Calculated properties

Formula & Case & Method & Remark & Result \\
\hline
N on O's site in amorphous InGaZnO4 & at an O site originally bonded to Ga at 1.88 Å, Ga at 1.96 Å, Zn at 2.08 Å, In at 2.28 Å & HSE06 (relaxed in HSE06) & a learned potential made the glass; not checked against measurements, and a related check on crystals missed; one site in one model & transition level below conduction band (+1/0) 0.40 eV; transition level below conduction band (0/-1) 1.13 eV; transition level above valence band (+1/-1) 1.92 eV; transition level above valence band (+1/0) 2.29 eV; transition level above valence band (0/-1) 1.56 eV \\
F-for-O substitution in amorphous Ga-Zn oxide with 5 Ga to every 1 Zn & O site, d(Ga–O) = 1.83, 1.86, 1.93 Å in the defect-free cell & HISS & a learned potential made the glass; not checked against measurements; one site in one model; the ion has left its site, so it's more like an interstitial near a neutral vacancy & transition level below conduction band (+1/-1) 0.20 eV \\
interstitial O2 in amorphous InGaZnO_x (In:Ga:Zn = 4:1:1) & at a void-edge site hosting molecular O2 (S = 1) at q = 0, one O coordinated to In at 2.48 Å and the other to no metal & hybrid DFT (HSE06) & a learned potential made the glass; not checked against measurements, and a related check on crystals missed; one site in one model; includes a lasting rearrangement of the glass & transition level below conduction band (0/-2) 0.43 eV; transition level below conduction band (0/-1) 0.60 eV; transition level below conduction band (-1/-2) 0.25 eV \\
interstitial H in amorphous In-Ga-Zn-O with an In:Ga:Zn atomic ratio of 2:1:3 & mean over samples & hybrid DFT (HSE06) & a learned potential made the glass; not checked against measurements; the RPA puts such levels lower in energy & transition level below conduction band (+1/-1, between each charge's most stable site, counting only the hydride at -1) -1.00 eV \\
substitutional N at the O site in a-InGaZnO with In:Ga:Zn = 2:1:2 & O site, originally CN = 4 with r(Zn–O) = 1.93, 1.93 Å and r(In–O) = 2.16, 2.22 Å & HISS & a learned potential made the glass; not checked against measurements, and a related check on crystals missed; a single hole may be bound too weakly; one site in one model & transition level below conduction band (+1/0) 1.55 eV; transition level below conduction band (0/-1) 1.44 eV; transition level above valence band (+1/0) 1.68 eV; transition level above valence band (0/-1) 1.79 eV \\
amorphous indium zinc oxide (In:Zn = 5:1 in atomic ratio) with interstitial oxygen & peroxo species when q = 0, r(O–In) = 2.19, 2.20, 2.64 Å and, for the partner atom, r(O′–In) = 2.13, 2.29 Å & HISS & a learned potential made the glass; not checked against measurements, and a related check on crystals missed; a single hole may be bound too weakly; one site in one model & transition level below conduction band (-1/-2) 1.11 eV; transition level above valence band (-1/-2) 1.69 eV \\
interstitial O in amorphous In-Ga-Zn oxide (In:Ga:Zn = 1:1:2) & at a site where it rests at charge 0 as a peroxide ion, with O bonded to Ga at 1.90 Å, In at 2.47 Å, and O bonded to Ga at 1.89 Å, Zn at 2.03 Å & DD-PBE0 & a learned potential made the glass; not checked against measurements, and a related check on crystals missed; a single hole may be bound too weakly; one site in one model; a lower form of another sort isn't counted & transition level below conduction band (0/-1) 0.28 eV; transition level above valence band (0/-1) 3.26 eV \\
fluorine incorporated in place of oxygen in the amorphous In2O3 network & O site, d(In–O) = 2.09, 2.10, 2.17 Å in the defect-free cell & hybrid DFT (HSE06) & a learned potential made the glass; not checked against measurements; one site in one model & transition level below conduction band (+1/-1) -1.24 eV \\
interstitial O2 in amorphous InGaZnO_x (In:Ga:Zn = 1:2:1) & at a void-edge site hosting molecular O2 (S = 1) at q = 0, one O coordinated to Zn at 2.32 Å and the other to no metal & HSE06 (relaxed in HSE06) & a learned potential made the glass; not checked against measurements, and a related check on crystals missed; one site in one model & transition level below conduction band (0/-2) 0.80 eV; transition level below conduction band (0/-1) 1.02 eV; transition level below conduction band (-1/-2) 0.59 eV \\
a vacancy of B beside an adatom of H in free-standing monolayer h-BN & - & r2SCAN+rVV10 & the conduction band edge is a weakly bound state; such values missed their lab check & transition level below conduction band (0/-1) 3.30 eV \\
N-for-O substitution in amorphous In-Zn oxide with 1 In to every 5 Zn & in place of an O atom that was bonded to four Zn atoms at 1.96, 1.99, 2.01 and 2.09 Å & hybrid DFT (HSE06) & a learned potential made the glass; not checked against measurements, and a related check on crystals missed; a single hole may be bound too weakly; one site in one model & transition level below conduction band (+1/0) 0.36 eV; transition level below conduction band (0/-1) 0.71 eV; transition level above valence band (+1/0) 1.77 eV; transition level above valence band (0/-1) 1.41 eV \\
substitutional Cl at the O site in a-InGaZnO with In:Ga:Zn = 4:2:3 & O site, original bond lengths Ga–O 1.82 Å, Zn–O 1.97 and 2.02 Å, In–O 2.26 Å & HSE06 (relaxed in HSE06) & a learned potential made the glass; not checked against measurements; one site in one model; includes a lasting rearrangement of the glass & transition level below conduction band (+1/-1) -0.73 eV \\